Calculated properties

Formula & Space group & System & Method & Remark & Result \\
\hline
(010)-oriented monoclinic ScAl$_5$N$_6$ surface & #12 & 4.4 Å film & rev-vdW-DF2 & - & work function φ 4.34 eV \\
trigonal Sn$_2$Si$_3$C$_5$ & #156 & N dopant on a C site (site 5 of 5), 1 in 15 & AM05 & doubtful: it includes the strain energy of another functional's geometry & ΔE$_{sub}$ -0.25 eV \\